First-principles data

adsorbed HCOOH → adsorbed HCOO + adsorbed H on Ru(0001) bearing 3.1 Me-amd ligands per nm², 1.59 nm² cell, Me-amd: N,N'-dimethylacetamidinate; harmonic transition-state theory on RPBE//rev-vdW-DF2 (remark: the reactant is unbound in this method, so this means little); log10(kf/s⁻¹) at 200 °C: 7.5; log10(kf/s⁻¹) at 300 °C: 8.3; log10(kf/s⁻¹) at 400 °C: 8.9